According to r²SCAN, MgPt5Bi [P4/mmm] has a maximum ρλ over the transport axes of 19.0 ×10⁻¹⁶ Ω m². According to r²SCAN, Sc3Hf3NbN8 [R-3m] has a maximum ρλ over the transport axes of 18.4 ×10⁻¹⁶ Ω m². At the r²SCAN level, W2Mo3 [I4/mmm] shows a maximum ρλ over the transport axes of 8.03 ×10⁻¹⁶ Ω m². According to r²SCAN, Ba2Sr5Au4 [C2/m] has a maximum ρλ over the transport axes of 46.6 ×10⁻¹⁶ Ω m². According to r²SCAN, Sc4PtAu3 [Pmmm] has a maximum ρλ over the transport axes of 11.5 ×10⁻¹⁶ Ω m². According to r²SCAN, Y5Ga2Sb [I4/mcm] has a maximum ρλ over the transport axes of 35.2 ×10⁻¹⁶ Ω m². According to r²SCAN, Ca2Ir2Ga3Al [Cm] has a maximum ρλ over the transport axes of 34.6 ×10⁻¹⁶ Ω m². At the r²SCAN level, CrMn3Ni12 [P4/mmm] shows a maximum ρλ over the transport axes of 13.9 ×10⁻¹⁶ Ω m² and a transport spin polarization of 35 %.